Computed values

Calculations on ZrMoSeTe3 [P3m1] with r²SCAN+rVV10 yield a frequency of the lowest Γ-point optical mode (negative values denote imaginary frequencies) of 20.04 cm⁻¹.